[DFT (PBEsol)] triclinic Mg6InBi5 (0 1 0) (P-1, No. 2), film thickness 6.5 Å: average nearest-neighbor distance = 2.913 angstrom, slab thickness between the outermost nuclei = 4.895 angstrom, closest atom–atom distance = 2.869 angstrom